Simulation summary

## a Si vacancy near the interface of nitrided SiO2 on the polar faces of 4H-SiC, 3.8 Å into the 4H-SiC from interface 2, the C face, (000-1), of 4H-SiC against nitrided SiO2, at a site bonded to 4 C
hybrid DFT (HSE06) results
remark: one site in one model; a metastable level; the defect moves or rebonds away from this site; its rebonding leaves an atom further out short of a bond; this method missed its lab check
E_vert(+1 → 0) − EV in 4H-SiC: 2.78 eV
structural relaxation energy after vertical charging, q = +1 to q = 0: 0.58 eV
E_vert(0 → +1) − EV in 4H-SiC: 1.41 eV
structural relaxation energy after vertical charging, q = 0 to q = +1: 0.79 eV
ΔQ between the relaxed geometries of charge states +1 and 0: 2.5 amu^½ Å